Simulation summary

the gas-phase oxidative addition Ru(CO)4 + PH3 → RuH(PH2)(CO)4 / ωB97X-D3(BJ) / Hirshfeld partial charge on the Ru atom of the first reactant: 0.13 e / P–H bond length (reacting bond, second reactant): 1.42 Å / P-H Mayer BO (reacting bond, reactant 2): 0.98 / Hirshfeld charge on P in the second reactant: 0.02 e